Calculated properties

Calculations on GaMe2Cl adsorbed on bare Cu(111) (coverage 1.14 per nm², reacted: split into GaC2H6 (on Cu) and Cl (on Cu), 1 Ga-Cl bond opened) with r²SCAN+rVV10 yield an E_ads,nl (nonlocal dispersion part of the adsorption energy) of -0.52 eV.
With r²SCAN ΔSCF, we obtain for interstitial H next to interstitial N in monoclinic HfO2 (P21/c) (charge +2, atom: Hf with 7 O at 2.02 to 2.25 Å, 1 H at 2.38 Å and 1 N at 2.45 Å, 2.4 Å from the defect) (remark: such values missed their lab check, which had only other elements; the frozen core may make Hf's shifts 10 to 20% too large) a Hf 4f core-level shift relative to the perfect crystal of 0.74 eV, an initial-state Hf 4f binding-energy shift with respect to the pristine crystal of 0.77 eV and a final-state contribution to the Hf 4f core-level shift relative to the perfect crystal of -0.03 eV.
Calculations on the aqueous conversion of [WO(OH)5]²⁻ (octahedral, doublet) to [WO2(OH)3]²⁻ (trigonal bipyramidal, doublet) (mass-balanced with liquid-phase water) with r²SCAN-D4/SMD//B3LYP-D4 with no outer waters (remark: not checked against measurements) yield a standard-state Gibbs free energy change (25 °C) of 13.3 kJ/mol.
With r²SCAN+rVV10, we obtain for a top Sr atom (originally bonded to 7 F) carrying 1 C2H5 (the surface has 1 F fewer) on (111) SrF2 (in-plane supercell area: 1.29 nm2) a q_Bader(Sr) of 1.70 e, a total Bader charge of the ligands of -0.79 e, a displacement of the Sr atom toward the vacuum of 0.00 angstrom, a shortest bond length between the Sr atom and the surface of 2.48 angstrom and a residual coordination number of the Sr atom to the surface of 6.
Calculations on the reaction SiHCH3* → CH3* + SiH* on CoSi(100) with non-spin-polarized r²SCAN+rVV10//rev-vdW-DF2 (remark: the same calculation in rev-vdW-DF2 missed its lab check; these minima needn't be the lowest) yield an E_a,fwd (from the adjacent pre-TS minimum) of 0.555 eV and a reverse barrier from the local minimum just after the transition state of 0.120 eV.
With DFT (r2SCAN), we obtain for the TaC(111) surface (Fm-3m) (slab thickness 15.5 Å, 1×1 cell, relaxed, interplanar spacing at the cleavage plane 1.29 Å, terminations C and Ta, Ta side, Ta site at depth 2.44 Å from the outermost atom) an outward displacement from the ideal bulk position of 0.04 angstrom, an in-plane displacement from the bulk position of 0.00 angstrom, a Bader charge of 1.88 e and a nearest Ta–C separation of 2.247 angstrom.
Calculations on the 24 Zn atoms in amorphous InGaZnO4 of low density (5.24 g/cm³) (defect-free, quenched sample 8) with DFT (r2SCAN) (remark: such values missed their lab check; a learned potential made the glass) yield an overall mean magnitude of the ⁶⁷Zn NMR quadrupolar coupling C_Q of 26.1 MHz and a mean absolute ⁶⁷Zn C_Q of the 22 ZnO4 sites of 23.6 MHz.
Calculations on the O–vacancy complex in Ru (P6_3/mmc) (oxygen uptake from H2O with H2 evolution, at a site bordered by 3 Ru, counting the cost of creating the vacancy) with PBEsol on rescaled r²SCAN geometries (remark: not checked against measurements) yield an energy of solution ΔE_sol (ZPE not included) of 4.17 eV and a solution energy with zero-point vibrational energy (ZPVE) evaluated at the r2SCAN level of 3.96 eV.